Computed values

When the band of the Si-O stretch of OH bonded to Si (mixed with the bend of OH bonded to Si; motion of the slab's own bonds; 5 modes per cell) at the reacting site before the step O-H* + Hf(MeCp)2Me(OMe) → O-Hf(MeCp)2(OMe)* + CH4 on alpha-cristobalite SiO₂ (101) surface carrying 4.9 × 10¹⁴ single silanols/cm² (1.6 nm² surface cell) is calculated with GGA-PBEsol (remark: not checked against measurements; rough, from few k-points), the absolute IR intensity A per cell (E ∥ surface, both directions summed) is 610 km/mol.